## gaseous WO2(OtBu)2⁻, doublet, anion of: bis(tert-butoxo)dioxotungsten
ωB97X-D3(BJ) results
shortest W–O bond length (central atom to ligand): 1.744 Å
maximum W–O distance (central atom to ligand): 1.976 Å
θ_min(O–W–O): 82 degrees
largest O–W–O bond angle: 115 degrees